Calculated properties

With r2SCAN, we obtain for Y3GeSi5 (P-62m) a density of 4.54 g/cc, a formation energy with respect to competing phases of 122 meV per atom, a cohesion energy of 4.93 eV per atom and a N(EF) of 0.61 per eV per atom.
Calculations on RbMnZrF7 (C2/m) with r²SCAN+U+rVV10 yield a calculated direct gap Eg^dir of 4.76 eV.
With r²SCAN with the coupling to phonons, we obtain for BaRuGe3 (I4mm) (spin-orbit: if heavy) a Sommerfeld constant from r2SCAN with any spin-orbit coupling correction included of 9.71 mJ/(mol K²).
Calculations on PaAsTe (P4/nmm) with r²SCAN+D4 yield a calculated VBM–CBM gap of 0.00 eV.
Calculations on aluminum monoxycarbide (Al2CO) (Pna2_1) with HSE06 yield a calculated VBM–CBM gap of 3.93 eV.
With r²SCAN+rVV10, we obtain for HgZnGeTe4 (I-4) (temperature: 300) a r2SCAN Boltzmann-transport lattice thermal conductivity κl along the best-conducting direction at 300 K of 1.60 W/(m K), a r2SCAN-BTE orientationally averaged lattice thermal conductivity at 300 K in the isotopically pure limit of 1.53 W/(m K), a proportion of heat-carrying phonon scattering due to four-phonon interactions in an r2SCAN BTE calculation at 300 K of 14.6 %, a phonon mean free path at 50% cumulative lattice thermal conductivity at 300 K (BTE, r2SCAN) of 72.0 nm, a κL along a at 300 K (BTE, r2SCAN) of 1.48 W/(m K) and a b-axis lattice thermal conductivity at 300 K from the Boltzmann transport equation with r2SCAN of 1.48 W/(m K).
With r2SCAN, we obtain for Fe3Pd2SiSe12 (C2/c) a volume of 22.7 Å3/atom.
With r2SCAN, we obtain for the (001) face of Tm2HfN3 (Immm) a WF of 1.60 eV.
Calculations on Ba3V2Se8 (I-43d) with r2SCAN yield a rigidity modulus of 11 GPa and a Young's modulus of elasticity of 27 GPa.
Calculations on CoNi2Ga2Ge (Cmmm) with r2SCAN yield a density of 7.80 g/cc, a formation energy with respect to competing phases of 49 meV per atom, a cohesion energy of 4.17 eV per atom and a N(EF) of 0.40 per eV per atom.
Calculations on hollandite-type KV4O8 with r2SCAN yield a density of 4.28 g/cc, a formation energy with respect to competing phases of 12 meV per atom, a cohesion energy of 5.87 eV per atom and a N(EF) of 0.36 per eV per atom.
Calculations on MgCu4P2 (R-3m) with r2SCAN yield a density of 5.94 g/cc, a formation energy with respect to competing phases of 66 meV per atom, a cohesion energy of 3.65 eV per atom and a N(EF) of 0.14 per eV per atom.